Compound	System	Theory	Remark	ΔE relative to the wurtzite film [meV per formula unit]
planar-constrained hexagonal h-Al₀.₇₅Sc₀.₂₅N doped with Hf on 6.25% of cation sites and charge-balanced by 2.08% cation vacancies	in-plane lattice fixed to that of wurtzite (0001) at 0% biaxial strain, one Al₃₂Sc₁₂Hf₃N₄₈ special quasirandom structure	r2SCAN+rVV10	not checked against measurements	196.7
lutetium-doped GaN, hexagonal BN-like polymorph with planarity enforced, 33.3% cation-site doping	in-plane lattice fixed to that of wurtzite (0001) at 0% biaxial strain, one Ga₃₂Lu₁₆N₄₈ special quasirandom structure	HSE06 on r2SCAN+rVV10 geometries	not checked against measurements	358.8